DFT results

CdBe4Te5 (I-4m2), N on Te's site
functional: a hydrogen-like model (on r²SCAN+rVV10's band mass)
remark: a hydrogen-like estimate
energy of the defect's acceptor level (E_VBM = 0): 0.09 eV
energy separation between the deepest defect level and the nearest band edge: 0.09 eV